Simulation summary

Q: What does r2SCAN+rVV10 give for a neutral Ni vacancy (V_{Ni}) in NiHfP in Pnma (24-atom supercell, elemental reference states)?
A: The formation enthalpy is 0.96 eV.

Task: estimate the SevenNet-0 (machine-learned potential) result for a neutral Ta vacancy (V_{Ta}) in CoFeTaTi in F-43m (32-atom supercell, elemental reference states).
Answer: formation enthalpy 2.00 eV

Task: estimate the r²SCAN result for a neutral Zr antisite on the Ru site (Zr_{Ru}) in SnRu2Zr in P4/mmm (32-atom supercell, elemental reference states).
Answer: formation enthalpy 2.11 eV

Task: estimate the PBEsol result for neutral N in an interstitial position (N_{i}) in AlNb4B in P4/mcc (24-atom supercell, elemental reference states).
Answer: formation enthalpy -1.05 eV

Task: estimate the PBEsol result for a neutral P vacancy (V_{P}) in Rh3Ca2P in R-3m (24-atom supercell, elemental reference states).
Answer: formation enthalpy 4.10 eV

Q: What does HSE06+D3(BJ) give for a neutral Se vacancy (V_{Se}) (site 3 of 3) in TaHf2S3Se3 in P3m1 (36-atom supercell, elemental reference states) (remark: doubtful: it includes the strain energy of another functional's geometry)?
A: The formation enthalpy is 4.23 eV.

Q: What does r2SCAN+rVV10 give for a neutral O vacancy (V_{O}) (site 4 of 4) in CuMg2As2O8 in P-1 (26-atom supercell, elemental reference states) (remark: doubtful: it includes the strain energy of another functional's geometry)?
A: The formation enthalpy is 3.27 eV.

Task: estimate the r²SCAN result for a neutral Ru vacancy (V_{Ru}) (5-fold site) in Ru12Zr2Si7 in P-6 (42-atom supercell, elemental reference states).
Answer: formation enthalpy 1.73 eV

Task: estimate the r²SCAN result for a neutral Se vacancy (V_{Se}) (next to 3 Mg and 3 Pb) in PbMgSe2 in P-1 (32-atom supercell, elemental reference states).
Answer: formation enthalpy 2.73 eV

Q: What does LDA give for a neutral Sc vacancy (V_{Sc}) (site 1 of 4) in Ga3Sc7N2 in Cmmm (24-atom supercell, elemental reference states) (remark: doubtful: it includes the strain energy of another functional's geometry)?
A: The formation enthalpy is 3.15 eV.

Task: estimate the r²SCAN result for a neutral O vacancy (V_{O}) (site 1 of 8) in Ti4La3CaO12 in Pm (40-atom supercell, elemental reference states).
Answer: formation enthalpy 6.58 eV

Task: estimate the r²SCAN result for a neutral Ga vacancy (V_{Ga}) in SnGaY2Ge in P2_1/m (30-atom supercell, elemental reference states) (remark: doubtful: it includes the strain energy of another functional's geometry).
Answer: formation enthalpy 1.01 eV

Q: What does BEEF-vdW give for a neutral Sb vacancy (site 2 of 6) in In4Al3AsSb6 in P1 (28-atom cell, from the pure elements) (remark: doubtful: it includes the strain energy of another functional's geometry)?
A: The formation enthalpy is 2.11 eV.

Q: What does HSE06 give for a neutral Ba vacancy in BaCu2InS4 in I-42m (32-atom cell, from the pure elements) (remark: doubtful: it includes the strain energy of another functional's geometry)?
A: The formation enthalpy is 6.96 eV.

Q: What does r²SCAN give for a neutral Zn vacancy (V_{Zn}) (site 2 of 2) in ZnCd2S3 in Cm (36-atom supercell, elemental reference states)?
A: The formation enthalpy is 4.59 eV.

Task: estimate the PBEsol result for a neutral Se vacancy (V_{Se}) (next to 1 Hg and 3 Zn) in Zn2HgCdSe4 in P1 (32-atom supercell, elemental reference states).
Answer: formation enthalpy 2.03 eV

Q: What does HSE06 give for a neutral Ge vacancy (V_{Ge}) (site 5 of 5) in SnGe11 in P31m (in the germanium-rich limit, using a cell of 36 atoms) (remark: doubtful: it includes the strain energy of another functional's geometry)?
A: The formation enthalpy is 2.94 eV.

Q: What does vdW-DF2 give for a neutral Ni vacancy (site 3 of 4) in TiNi9Zn2 in P4/mmm (48-atom cell, from the pure elements) (remark: doubtful: it includes the strain energy of another functional's geometry)?
A: The formation enthalpy is 0.39 eV.

Task: estimate the rMS-RPBEl result for a neutral Zn vacancy (V_{Zn}) in Al3ZnCu4 in Pmma (32-atom supercell, elemental reference states) (remark: doubtful: it includes the strain energy of another functional's geometry).
Answer: formation enthalpy 0.89 eV

Task: estimate the r2SCAN+rVV10 result for a neutral Cr vacancy (V_{Cr}) in GaCr3Zn2Se8 in R-3m (28-atom supercell, elemental reference states) (remark: not the ground state).
Answer: formation enthalpy 4.54 eV

Task: estimate the r2SCAN+SOC result for a neutral As vacancy (site 2 of 6) in In2Ga3BAs6 in Pmm2 (24-atom cell, from the pure elements) (remark: doubtful: it includes the strain energy of another functional's geometry).
Answer: formation enthalpy 2.54 eV

Task: estimate the r2SCAN+SOC result for a neutral Ga vacancy (V_{Ga}) (site 2 of 2) in Ga2ZnRh4Mg in P4/mmm (32-atom supercell, elemental reference states).
Answer: formation enthalpy 4.37 eV

Q: What does HSE06 give for a neutral native O interstitial (O_{i}) in TiIn2O5 in Cmcm (48-atom supercell, elemental reference states)?
A: The formation enthalpy is 1.19 eV.

Q: What does PBEsol give for a neutral Se antisite on the S site (Se_{S}) in Pb7S6Se in R-3 (28-atom supercell, elemental reference states)?
A: The formation enthalpy is 0.10 eV.

Task: estimate the r²SCAN result for neutral H in an interstitial position (H_{i}) in GaPd2Sr in P6_3/mmc (32-atom supercell, elemental reference states).
Answer: formation enthalpy -0.49 eV

Task: estimate the r2SCAN+D3(BJ) result for a neutral O vacancy (next to 2 Hf and 1 Ti) in Hf2WTiO8 in C2 (36-atom cell, from the pure elements) (remark: doubtful: it includes the strain energy of another functional's geometry).
Answer: formation enthalpy 6.58 eV

Task: estimate the PBEsol result for a neutral H interstitial in CsCl-type CaPd in Pm-3m (32-atom cell, Ca-rich).
Answer: formation enthalpy -0.63 eV

Task: estimate the HSE06 result for a neutral Ga antisite on the Sc site (Ga_{Sc}) (site 1 of 2) in GaScO3 in R3 (40-atom supercell, elemental reference states) (remark: doubtful: it includes the strain energy of another functional's geometry).
Answer: formation enthalpy 4.19 eV

Q: What does WC give for a neutral Ga antisite on the In site (Ga_{In}) in Ga3InP2As2 in P-4m2 (32-atom supercell, elemental reference states) (remark: doubtful: it includes the strain energy of another functional's geometry)?
A: The formation enthalpy is -0.36 eV.

Q: What does HSE06 give for neutral O in an interstitial position (O_{i}) in RuCr3V4 in Pmmm (32-atom supercell, elemental reference states) (remark: doubtful: it includes the strain energy of another functional's geometry)?
A: The formation enthalpy is -2.75 eV.

Q: What does r2SCAN+D4 give for a neutral native Ag interstitial (Ag_{i}) in Ag6Sr2Ba in P6/mmm (27-atom supercell, elemental reference states) (remark: doubtful: it includes the strain energy of another functional's geometry)?
A: The formation enthalpy is 0.56 eV.

Task: estimate the r²SCAN result for a neutral I vacancy (site 2 of 3) in CsBe2I5 in C2 (32-atom cell, from the pure elements) (remark: doubtful: it includes the strain energy of another functional's geometry).
Answer: formation enthalpy 3.38 eV